Computed values

r2SCAN+rVV10 gives ordered Li$_2$Hg$_{0.5}$Cd$_{0.5}$SnS$_4$ [P$\bar{4}$, no. 81] a bulk modulus B of 41 GPa.
r2SCAN+U predicts that Ti10O13 [C2/m] has a bulk modulus B of 164 GPa.
DFT-r2SCAN predicts that Li3NbO4 [I-42m] has a bulk modulus B of 65 GPa.
r2SCAN+rVV10 gives TlZr2AsSe2 [R3m] a bulk modulus B of 67 GPa.
DFT-r2SCAN predicts that Hf$_4$N$_5$ [C2/m, no. 12] has a bulk modulus B of 218 GPa.
DFT-r2SCAN gives GaTiV$_2$N$_2$ [P3m1, no. 156] a bulk modulus B of 180 GPa.
DFT-r2SCAN predicts that Au$_6$AlSe$_2$ [C2, no. 5] has a bulk modulus B of 75 GPa.
DFT-r2SCAN gives V3Pd22In7 [Fmmm] a bulk modulus B of 158 GPa.